* tetragonal DyMg$_{7}$ in I4/mmm, No. 139: r2SCAN, for the best-conducting or the mean polarisation lowest plasmon energy for the most conductive or the average polarisation 11.16 eV
* TiPd5Hg2 in P4/mmm: DFT-PBEsol computed electronic band gap 0.0 eV